DFT results

Within vdW-DF2, atomic H adsorbed on clean Mo(110) (coverage of 0.89 × 10¹⁴ cm⁻²) is found to have a shortest H(adsorbate)-Mo(surface) bond length of 1.95 Å.